DFT results

With DFT-HSE06, we obtain for a (100) slab of Sr<sub>2</sub>CuCrO<sub>3</sub>S (P4/nmm) (3.9-Å-thick slab) a surface energy γ of 0.86 J/m^2. With DFT-HSE06, we obtain for a (100) slab of Ir<sub>3</sub>Ni (I4/mmm) (5.6-Å-thick slab) (remark: doubtful: it includes the strain energy of another functional's geometry) a surface energy γ of 3.06 J/m^2. With DFT-PBEsol, we obtain for a (10-10) slab of HfCrP (P-62m) (17.0-Å-thick slab) a surface energy γ of 2.63 J/m^2. With DFT-PBEsol, we obtain for the (001) surface of Zr2MoSi6 (C222) (20.0 Å film) a surface energy γ of 1.84 J/m^2. Calculations on a (100) slab of Y<sub>2</sub>Pt<sub>2</sub>Bi (P4/mbm) (3.9-Å-thick slab) with DFT-HSE06 (remark: doubtful: it includes the strain energy of another functional's geometry) yield a surface energy γ of 1.22 J/m^2. With PET-MAD-S 1.6 (machine-learned potential), we obtain for a (001) slab of PdAu<sub>2</sub>In<sub>6</sub> (Immm) (20.6-Å-thick slab) a surface energy γ of 0.71 J/m^2. Calculations on the (11-20) surface of BaAgBi (P63/mmc) (7.4 Å film) with DFT-PBEsol yield a surface energy γ of 0.71 J/m^2. Calculations on the (10-10) surface of IrCu3 (P63/mmc) (13.4 Å film) with DFT-HSE06 (remark: doubtful: it includes the strain energy of another functional's geometry) yield a surface energy γ of 2.00 J/m^2.